Calculated properties

When an O atom (neighbours Ga at 1.84 Å (which has 4 O), Zn at 1.99 Å (4 O), Zn at 2.05 Å (4 O), Zn at 2.10 Å (4 O)) in InGaZnO4 quenched into the amorphous state at 3 K ps⁻¹ (defect-free quenched configuration #3, spectral broadening 1 eV, measured ZnO peak used as the energy calibration standard) is calculated with LAK with a full core hole on r2SCAN geometries (remark: not checked against measurements; a learned potential made the glass), the peak cross-section of the O K-edge absorption (1st of 3 peaks) is 1.22 Mb, the peak cross-section of the O K-edge absorption (2nd of 3 peaks) is 0.95 Mb and the peak cross-section of the O K-edge absorption (3rd of 3 peaks) is 0.47 Mb.